Calculated properties

formula & space group & method & result \\
\hline
TaAs2 & C2/m & GGA-PBE & E_f -0.5 eV atom⁻¹ \\
BaMgHfTiO6 & F-43m & GGA-PBEsol & volume 13 A^3/atom \\